Calculated properties

compound & symmetry & functional & result \\
\hline
KNiCl$_{3}$ (potassium trichloronickelate(II)) & P6$_{3}$/mmc, hexagonal & r²SCAN+U & nearest-neighbour Ni–Cl distance 2.41 Å; nearest-neighbour K–Cl distance 3.43 Å \\
CoGe$_{2}$RhV$_{2}$ & Pm, monoclinic & DFT-r2SCAN & shear modulus 78.9 GPa; Young modulus 208 GPa; Poisson's ratio σ 0.32; density 7.66 g/cm3; K 189 GPa; universal anisotropy 0.14 \\
RbZnRhF6 & Imma & DFT-r2SCAN & effective electron mass in the b direction 1.1 mₑ; m$_{e}$* along a 15 mₑ; electron m* (∥ c) 25 mₑ \\
F$_{8}$Li$_{2}$PuU & I$\bar{4}$, tetragonal & DFT-HSE06 & calculated smallest valence-to-conduction band separation at the same k-point 1.62 eV \\
Ba$_{3}$Pd$_{2}$Sb$_{4}$ & C2/m, monoclinic & r²SCAN+rVV10 & volume-normalised absorption cross-section of a small spherical particle in water over 400–700 nm 15 μm²/μm³; volume-normalised absorption cross-section of a small spherical particle in water over 700–1350 nm 4.2 μm²/μm³ \\
CsO$_{4}$SbTl$_{2}$ & Pmn2$_{1}$, orthorhombic & r²SCAN+rVV10 & mean Bader atomic volume of cesium 37.7 Å3; mean Bader atomic volume of thallium 30.8 Å3; mean Bader atomic volume of antimony 13.5 Å3; mean Bader atomic volume of oxygen 18.6 Å3 \\
KRbSSe$_{2}$V & C2/m, monoclinic & r²SCAN+rVV10 & formation energy -1.3 eV/atom \\
BaO$_{8}$P$_{2}$Sb & P$\bar{3}$, trigonal & DFT-r2SCAN & hole eff. mass (ab plane) 25 mₑ \\
Ag$_{2}$Ga$_{5}$ & R$\bar{3}$m, rhombohedral & DFT-r2SCAN & nearest-neighbour Ag–Ga distance 2.71 Å; smallest gallium–gallium separation d$_{min}$ 2.78 Å \\
Cu$_{2}$GdHoO$_{4}$ & P$\bar{3}$m1, trigonal & DFT-r2SCAN & V/N 16 Å^3/atom \\
Ca7HfN6 & Ibam & DFT-r2SCAN & formation energy relative to the convex hull 53 meV per atom; atomisation energy per atom 4.70 eV/atom; density 3.75 g/cm3; formation enthalpy with spin-orbit coupling -1.157 eV/atom \\
PdPt$_{2}$Sr$_{6}$ & P$\bar{3}$1m, trigonal & DFT-r2SCAN & V/N 38 Å^3/atom \\